| Compound | Space group | Theory | c44 [GPa] | Voigt-Reuss-Hill Poisson ratio ν_VRH | Polycrystalline longitudinal elastic wave velocity vl [km/s] | Shear sound speed (polycrystalline) [km/s] | Debye temperature ΘD from the average sound velocity [K] |
|---|---|---|---|---|---|---|---|
| tetragonal Ta₅Cr₃ | P4/mmm | PET-OMat-S (machine-learned potential) | 42.22 | 0.372 | 4.498 | 2.029 | 271.9 |